formula & space group & case & theory & remark & result \\
\hline
tetragonal ZnLa₂Ca & No. 123 & -0.8% biaxial strain in the (100) plane & HSE06 & without LO-TO splitting & highest Γ-point phonon frequency 145 1/cm \\
rhombohedral AuSr₂O₂Cl & No. 166 & - & vdW-DF2 & - & Hill shear modulus 16.91 GPa; Young's modulus (Voigt–Reuss–Hill average) 45.58 GPa; elastic stiffness c11 79.33 GPa; elastic stiffness c12 41.47 GPa; elastic stiffness c13 32.16 GPa \\